compound  method  calculated Kane energy at the minimum direct band gap [eV]
beta-tantalum oxynitride  r2SCAN+rVV10  0.45